First-principles data

[hybrid DFT (HSE06)] GaAs, As self-interstitial (Asᵢ), charge 0, spin 1/2, about Cs symmetry, nucleus: As with 1 As at 2.38 Å and 3 Ga at 2.38 to 2.59 Å, part of the defect, 2.38 Å from the atom with the most spin (remark: the isotropic part lacks core polarization; in a test radical the isotropic part was over 25% off the all-electron value): ⁷⁵As isotropic hyperfine coupling constant a_iso = -24.2 MHz, ⁷⁵As anisotropic hyperfine constant b (A∥ = a + 2b) = 87.8 MHz